When CHCHCHCHCH* → CHCHCHCCH* + H* on the Si-terminated (10-11) surface of hexagonal MoSi2 is calculated with rev-vdW-DF2 (remark: this method missed its lab check), the forward activation barrier from the adsorbed reactant is 0.96 eV.
We ran rev-vdW-DF2 on the reaction Zn(iPr-amd)(C2H5)* → Zn(C2H5)* + iPr-amd* on Cu(111) (iPr-amd: N,N'-diisopropylacetamidinate) and found that its length of the breaking Zn-N bond in the transition state is 2.48 Å, its rigid-slab imaginary frequency at the first-order saddle point, given as a positive number is 39 cm⁻¹, its q_ads(TS), net Bader charge is -0.19 e and its ΔZPE‡ (forward) is 0.02 eV.
When the wet chemical oxidation of the Si-Ge bond in SiGe (cluster model Si(GeH3)2F-GeH3) by aqueous H2O2 (3 further explicit waters, etchant at 1 mol/L, multistep oxidation) is calculated with ωB97M-V/C-PCM//B3LYP-D4 (remark: this method missed its lab check; ωB97M-V's barriers for Ge and SiGe are far above those from measured etch rates), the ΔG‡ at 25 °C (maximum rise in G from the reactants or any prior minimum) is 84.5 kJ mol⁻¹ and the base-10 logarithm of the per-bond Eyring rate in s⁻¹ at 25 °C and an etchant concentration of 1 mol L⁻¹ is -2.0.
When the reaction Pt(MeCp)Me3 → C9H15Pt* + H* (dissociative adsorption) on Ir(111), with a quarter layer of O in fcc hollows (2×2) (1.02 nm² cell) is calculated with r²SCAN+rVV10, the transition-state interatomic distance of the H–C bond broken in the reaction is 1.57 Å and the lower bound on the imaginary frequency of the transition state is 865 cm⁻¹.
We ran r2SCAN on Hg on Zr's site in monoclinic ZrO2 [P21/c] (net spin 1 μB at charge +1 and 0 μB at charge 0, in a metastable form at charge +1) (remark: such values missed their lab check) and found that its 1D effective phonon energy ħΩ, charge +1, +1/0 CCD is 26 meV, its structural relaxation energy of the q = 0 state from the atomic positions of the q = +1 state is 0.85 eV, its Huang–Rhys factor on the q = 0 potential energy surface, starting from the q = +1 structure is 25, its 1D effective phonon energy ħΩ, charge 0, +1/0 CCD is 26 meV and its full width at half maximum of the emission band at 0 K for electron capture at charge +1 is 0.48 eV.
We ran HSE06-D3(BJ)//r²SCAN+rVV10 on the ligand transfer F* + SiCl4 → Cl* + SiFCl3, which hands Cl to the added Hf atom (originally bonded to 6 F) on HfF4(100) with an extra HfF4 formula unit (1.52 nm² cell) (remark: r2SCAN+rVV10 missed its lab check on barriers) and found that its intrinsic barrier from the adsorbed state is 0.67 eV, its apparent activation barrier relative to the separated reactants is 0.12 eV, its barrier for the reverse step, starting from the adsorbed products is 0.86 eV and its maximum energy climb along the path through desorption, from any state to a later one is 0.67 eV.
We ran r²SCAN with semicore states on an In atom (bonded to 6 O at 2.13 to 2.58 Å) in amorphous ternary oxide containing indium and gallium in a mole ratio of 1 to 1 (defect-free, quenched sample 3) (remark: such values missed their lab check, which had only other elements; a learned potential made the glass) and found that its indium-115 quadrupolar coupling C_Q is 264 MHz.
We ran HSE06 on a Si dangling bond (backed by two Si and one O) with added SH near the interface of HfO2 on Si(001) (0.5 Å into the Si from interface 1, the upper (001) face of Si against HfO2) (remark: one site in one model; shallow levels aren't counted; a lower structure may be missing; the passivant also bonds to other atoms) and found that its equilibrium charge state for any Fermi level position in the Si gap is 0.00 e.
When polar orthorhombic (Pca21) Hf0.5Zr0.5O2 with Ce on 6.25% of the cation sites (stress-free, one quasi-random Hf15Zr15Ce2O64 cell, single domain, axis 1 the long one and 3 along the polarization as counted from fluorite) is calculated with r²SCAN+rVV10, the clamped-ion piezoelectric stress constant e33 is 0.64 C/m², the internal-relaxation part of the piezoelectric stress coefficient e33 is -2.25 C/m² and the C33 at fixed internal atomic coordinates is 430 GPa.
When a Ga atom (neighbours O at 1.86, 1.87, 1.96 and 2.23 Å; nearest metal Zn at 2.87 Å; 1.9 Å from the defect) with the most spin in its sphere at an O vacancy (charge +1; the missing O was bonded to 2 Ga and 1 Zn; nearest metals Zn at 1.8 Å, Ga at 1.9 Å, Ga at 2.3 Å, Zn at 2.8 Å and Ga at 3.4 Å) in amorphous ternary oxide containing gallium and zinc in a mole ratio of 1 to 2 is calculated with HSE06 on r²SCAN geometries (remark: a learned potential made the glass; it may ionize in a larger cell; this form is never the stable one in HSE06), the integrated s spin density within the atom's PAW sphere is 0.079 electrons, the p-projected spin density integrated over the atomic PAW sphere is 0.075 electrons and the d-projected spin population within the atomic PAW sphere is 0.017 electrons.
When the reaction MoF6 → MoF6* (between the inhibitors) at a full inhibitor layer of butanethiol (bound by BuSH → C4H9S* + ½ H2; 5.6 per nm²), less one molecule per cell, on clean TiN(100) (1.78 nm² cell, gas at 10 Pa) is calculated with transition-state theory on r²SCAN+rVV10 (remark: not checked against measurements; from a constrained structure, not a true saddle; the inhibitors move aside, over an unknown barrier; the reference layer relaxed to a lower form; the top may be a constrained point on the way into the layer; with estimated vibrations), the log10(k_−1/s⁻¹) for the reverse step at 400 °C is -5.5 and the log10 of the reactive sticking probability at 400 °C is 0.0.
We ran HISS on interstitial H in amorphous In-Zn oxide (In:Zn = 1:3) (Fermi level at the conduction band minimum, against ½H2) (remark: a learned potential made the glass; not checked against measurements) and found that its σ_Ef at the most stable site, over samples, q = +1 is 0.25 eV and its σ(E_f) across samples (lowest-energy site, q = -1, only the hydride for q = -1) is 0.09 eV.
We ran HSE06 on Mg/Sn co-substituted wurtzite AlN with cation-site fractions of 16.7% Mg and 16.7% Sn (stress-free, one quasi-random Al32Mg8Sn8N48 cell) and found that its ε_11^S (static, ⊥ c) is 8.56 and its static dielectric constant along c at fixed strain is 10.08.
When intergranular diffusion of fluorine along the Σ5(310)[001] symmetrical tilt boundary of bcc molybdenum is calculated with PBEsol (remark: the same calculation in r2SCAN missed its lab check), the activation enthalpy of diffusion in the [001] direction, including any defect formation enthalpy is 0.76 eV, the activation enthalpy of diffusion in the [1-30] direction, including any defect formation enthalpy is 0.76 eV, the activation energy difference relative to bulk diffusion, along the easiest direction is 0.10 eV and the minimum Q_gb plus segregation energy, relative to lattice diffusion is -2.20 eV.
We ran r2SCAN on Mg-doped polar orthorhombic HfO2 (Pca2₁) with Mg on 3.12% of cation sites and charge-compensating vacancies on 1.56% of O sites ((001) film at -2% biaxial strain, one quasi-random Hf31MgO63 cell, single domain, axis 1 the long one and 3 along the polarization as counted from fluorite) (remark: not checked against measurements) and found that its elastic stiffness coefficient c11 (Voigt notation) is 449 GPa, its elastic stiffness coefficient c22 (Voigt notation) is 415 GPa, its elastic stiffness coefficient c33 (Voigt notation) is 436 GPa, its elastic stiffness coefficient c23 (Voigt notation) is 153 GPa, its elastic stiffness coefficient c13 (Voigt notation) is 137 GPa and its elastic stiffness coefficient c12 (Voigt notation) is 193 GPa.
When the Langmuir–Hinshelwood step NH* + O* → OH* + N* on Al-terminated RuAl(100) is calculated with harmonic transition-state theory on r²SCAN+rVV10//rev-vdW-DF2 (remark: the same calculation in rev-vdW-DF2 missed its lab check on barriers), the log10(k_rev/s⁻¹) at 300 °C, per site at unit coverages is 9.5.
We ran PBEsol (partly with r²SCAN force constants) + T-matrix and Boltzmann transport on substitutional indium on the germanium site (InGe) in zinc-blende Ge0.5Si0.5 (ordered model, charge -1, no free-carrier scattering, 1e20 defects/cm³) (remark: the same calculation in r2SCAN missed its lab check on dopants that give free carriers; the real, disordered material conducts heat much less well) and found that its lattice thermal conductivity κ_L at 300 K in the mass-only approximation for defect scattering is 77.3 W/m·K and its lattice thermal conductivity κ_L at 300 K including only the force-constant perturbation of the defect is 76.8 W/m·K.
When substitutional tantalum on the yttrium site (TaY) in rhombohedral YOF is calculated with DD-RSH-CAM (remark: spin-orbit coupling matters here, and is left out; less sure for a partly filled d or f shell; the host's gap may be too wide), the charge-state transition level (2+/1+) referenced to the VBM is 5.78 eV, the charge-state transition level (2+/1+) under the CBM is 2.75 eV, the charge-state transition level (1+/0) referenced to the VBM is 6.22 eV and the charge-state transition level (1+/0) under the CBM is 2.30 eV.
We ran r²SCAN-D4//ωB97X-D3(BJ) on the gas-phase dissociation WMe → W + CH3 (remark: not checked against measurements; a ground state's spin is unsure) and found that its dissociation energy at 0 K is 2.54 eV.
We ran rev-vdW-DF2 on Al(C2H5)F on Al-terminated Al3Ti(110) and found that its net charge of the adsorbed species by Bader analysis is -0.55 e, its adsorbate-induced work function change, one adsorbate per 1.4 nm² is -0.03 eV and its highest-frequency harmonic mode of the adsorbate is 2970 cm⁻¹.
When the reaction N-H* + MoO2Br2 → N-MoO2Br* + HBr on AlN(0001), with NH2 on three in four of the top Al atoms and NH3 on the rest (1.00 nm² cell) is calculated with r²SCAN+rVV10 (remark: the polar slab has an unscreened field), the bond distance of the new Mo-N bond in the final state is 1.89 Å.
We ran transition-state theory on r²SCAN+rVV10 on one Ne atom in amorphous-phase SiO2 (at one cell's bottleneck, in a ring of 6 Si and 6 O atoms, centred 2.3 Å from the nearest atom of the undisturbed glass, closest contact Ne to O 2.51 Å) (remark: not checked against measurements; a learned potential made the glass; uncertain by an order of magnitude or more) and found that its log10 permeability coefficient (mol m⁻¹ s⁻¹ Pa⁻¹) for that cell at 25 °C, dilute gas is -18.3, its log10 permeability coefficient (mol m⁻¹ s⁻¹ Pa⁻¹) for that cell at 200 °C, dilute gas is -16.7, its log10 permeability coefficient (mol m⁻¹ s⁻¹ Pa⁻¹) for that cell at 400 °C, dilute gas is -15.8 and its log10 permeability coefficient (mol m⁻¹ s⁻¹ Pa⁻¹) for that cell at 900 °C, dilute gas is -14.9.
When Ti_2/WC(0001)-W (clean surface, W-terminated) (lowest form found, unreacted with the surface) is calculated with PBEsol (remark: the same calculation in r2SCAN+rVV10 missed its lab check), the cluster binding energy per atom vs. separated adatoms on the surface (positive = bound) is 0.10 eV, the E_(N−1) + E_1 − E_N (adsorbed clusters and isolated adatom) is 0.20 eV, the energy per atom relative to the bulk metal is 0.55 eV and the energy released per atom on forming the adsorbed cluster from free gas-phase atoms (positive if exothermic) is 5.27 eV.
We ran HISS on N on O's site in amorphous In-Zn oxide (In:Zn = 1:2) (at an O site originally bonded to Zn at 1.92 Å, Zn at 1.99 Å, Zn at 2.06 Å, In at 2.28 Å) (remark: a learned potential made the glass; not checked against measurements, and a related check on crystals missed; one site in one model) and found that its charge-state transition level (1+/1−) under the CBM is 0.50 eV and its charge-state transition level (1+/1−) referenced to the VBM is 2.45 eV.